DFT results

According to PBEsol ΔSCF on r²SCAN+rVV10 geometries, a C atom (in C4F6; bonded to 2 F and C) of reacted hexafluorobutadiene (inserted into a surface Si-O bond) on surface of dried amorphous SiO2, with exposed Si atoms under strain and 1.4 free OH per square nanometre (coverage 0.69 per nm²) (remark: not checked against measurements; one small patch, and a learned potential made the glass; the surface is metastable, as it has a lower form; other products may be lower) has a core-level C 1s binding-energy shift (relative to C bonded to 2 F and C in gaseous C4F6) of -0.66 eV.